| Compound | Space group | Case | Functional | Remark | ⁶⁹Ga isotropic hyperfine coupling [MHz] | ⁶⁹Ga anisotropic hyperfine parameter b (A∥ = a + 2b) [MHz] |
|---|---|---|---|---|---|---|
| wurtzite GaN | P63mc | Cd on Ga's site next to Fe on Ga's site, charge 0, spin 2, about C1 symmetry, nucleus: Ga with 4 N at 1.93 to 1.97 Å, 3.19 Å from the atom with the most spin | PBEsol on HSE06 geometries | the isotropic part lacks core polarization | 14.6 | 1.62 |
| monoclinic Ga₂O₃ | - | point defect Mo_Ga, charge +2, spin 1/2, on the Ga site with 6 O at a mean 2.00 Å, about Cs symmetry, nucleus: Ga with 4 O at 1.82 to 1.91 Å, 3.52 Å from the atom with the most spin, mean of 2 alike | DD-PBE0 on HSE06 geometries | the isotropic part lacks core polarization | 8.79 | 0.78 |
| m-O₂Zr | - | Ta_Zr-Ga_Zr pair, charge +1, spin 1/2, about C1 symmetry, nucleus: Ga with 6 O at 1.91 to 2.15 Å, part of the defect, 2.15 Å from the atom with the most spin | PBEsol on HSE06 geometries | a lower, rearranged state exists; the isotropic part lacks core polarization | -50.9 | -0.80 |
| HfO₄Zr | Pc | Ga_Hf-F_O pair, polar orthorhombic phase, Hf and Zr in alternate (001) planes, charge -1, spin 1/2, on the O site with 2 Hf and 1 Zr at a mean 2.11 Å, about C1 symmetry, nucleus: Ga with 3 O at 1.97 to 2.00 Å, part of the defect and with the most spin | r2SCAN on HSE06 geometries | this charge is never the stable one; the isotropic part lacks core polarization; in a test radical the isotropic part was over 25% off the all-electron value | 7324 | 46.1 |
| GaP | - | Vac_P-Cd_Ga pair, charge +1, spin 1/2, about Cs symmetry, nucleus: Ga with 4 P at 2.36 to 2.39 Å, 3.7 Å from the atom with the most spin, mean of 2 alike | PBEsol on HSE06 geometries | this charge is never the stable one; the isotropic part lacks core polarization | 23.5 | 1.58 |
| AsGa | - | Ga_As-Ga_As pair, charge +1, spin 1/2, about Cs symmetry, nucleus: Ga with 3 As at 2.44 to 2.46 Å and 1 Ga at 2.56 Å, 2.56 Å from the atom with the most spin, mean of 2 alike | HSE06 | the ground state is unsure; the isotropic part lacks core polarization | 167 | 44.4 |
| AlN | - | Ga_Al-B_Al pair, charge +1, spin 1/2, about C1 symmetry, nucleus: Ga with 4 N at 1.93 to 2.04 Å, part of the defect, 3.74 Å from the atom with the most spin | DD-PBE0 on HSE06 geometries | the isotropic part lacks core polarization | -0.90 | 0.35 |
| bixbyite In₂O₃ | Ia3̄ | Ga_In-C_O pair, charge +3, spin 1/2, on the In site with 6 O at a mean 2.19 Å, about C1 symmetry, nucleus: Ga with 3 O at 1.85 to 1.86 Å and 1 C at 1.91 Å, part of the defect, 3.31 Å from the atom with the most spin | PBEsol on HSE06 geometries | probably depends on the cell's size; the isotropic part lacks core polarization | 3.69 | 3.71 |
| alpha-Al2O3 | R-3c | C on O's site next to Ga on Al's site, charge +1, spin 1/2, about C1 symmetry, nucleus: Ga with 5 O at 1.89 to 2.11 Å and 1 C at 2.01 Å, part of the defect, 2.01 Å from the atom with the most spin | DD-PBE0 on HSE06 geometries | this charge is never the stable one; the isotropic part lacks core polarization | 149 | 16.9 |
| MgO | - | Sc_Mg-Ga_Mg pair, charge -1, spin 1/2, about C2v symmetry, nucleus: Ga with 6 O at 2.19 to 2.44 Å, part of the defect, 2.71 Å from the atom with the most spin | HSE06 | the isotropic part lacks core polarization | -578 | -9.36 |